| formula | space group | system | functional | result |
|---|---|---|---|---|
| SrMnTeO6 | P312 | neutral oxygen vacancy, 27-atom supercell | HSE06 | computed widest DOS gap near the Fermi level EF 1.538 eV; computed ε(lowest unoccupied) − ε(highest occupied) 1.538 eV; net magnetic moment of the simulation cell (spin only) 9 Bohr magnetons; maximum atom-resolved spin moment 2.889 Bohr magnetons |
| Ba2ZnO2Cl2 | C2/m | cadmium at the zinc position, substitution level 1/6 | r2SCAN | computed widest DOS gap near the Fermi level EF 4.385 eV; computed ε(lowest unoccupied) − ε(highest occupied) 4.385 eV |
| Pb4SSe3 | Cmmm | Te substituting for Se (site 1 of 2), 1 in 12 | HSE06 | computed widest DOS gap near the Fermi level EF 0.708 eV; computed ε(lowest unoccupied) − ε(highest occupied) 0.708 eV |
| La2W2O9 | P-1 | Sr substituting for La (site 2 of 2), 1 in 4 | HSE06 | computed widest DOS gap near the Fermi level EF 2.352 eV; computed ε(lowest unoccupied) − ε(highest occupied) 2.285 eV; net magnetic moment of the simulation cell (spin only) 1 Bohr magnetons; maximum atom-resolved spin moment 0.597 Bohr magnetons |
| MgZnSiO4 | Cm | B substituting for Si (site 1 of 2), 1 in 4 | PBEsol | computed widest DOS gap near the Fermi level EF 2.559 eV; computed ε(lowest unoccupied) − ε(highest occupied) 0.000 eV |
| K3YV2O8 | P-3m1 | Cl substituting for O (2-fold site), 12.5% Cl | HSE06 | computed widest DOS gap near the Fermi level EF 3.081 eV; computed ε(lowest unoccupied) − ε(highest occupied) 0.574 eV; net magnetic moment of the simulation cell (spin only) 1 Bohr magnetons; maximum atom-resolved spin moment 0.955 Bohr magnetons |
| SrGa2B2O7 | R32 | germanium at the boron position, substitution level 1/8 | DD-r2SCANH | computed widest DOS gap near the Fermi level EF 4.847 eV; computed ε(lowest unoccupied) − ε(highest occupied) 4.847 eV; net magnetic moment of the simulation cell (spin only) 1 Bohr magnetons; maximum atom-resolved spin moment 0.143 Bohr magnetons |
| Sn3Pt2S8Se2 | P3m1 | neutral sulfur vacancy (site 3 of 8), 60-atom supercell | HSE06+D3(BJ) | computed widest DOS gap near the Fermi level EF 0.997 eV; computed ε(lowest unoccupied) − ε(highest occupied) 0.997 eV |